Simulation summary

Formula	System	Method	Remark	Calculated mean energy of the majority-spin Mo d level in the gap (above the valence band edge) [eV]	Calculated bottom of the majority-spin Mo d level in the gap (above the valence band edge) [eV]	Calculated top of the majority-spin Mo d level in the gap (above the valence band edge) [eV]	Filling of the majority-spin Mo d level in the gap [%]	Share on Mo of the majority-spin Mo d level in the gap [%]
α-Ga<sub>2</sub>O<sub>3</sub> (R-3c) doped with Mo on 3.12% of the Ga sites (1.3×10²¹ cm⁻³)	neutral dopants arranged periodically, fixed undoped r2SCAN cell, without spin-orbit interaction	HSE06 on r2SCAN geometries	not checked against measurements	2.76	2.70	2.84	100	78
Mo-doped ZnO (P63mc, 6.25% of Zn sites substituted, 2.6×10²¹ cm⁻³)	periodic charge-neutral dopants, lattice of the undoped crystal from r2SCAN, site point group m, no spin-orbit coupling	LAK on r2SCAN geometries	not checked against measurements; another form is close in energy, and other methods may prefer it	1.08	0.93	1.26	100	73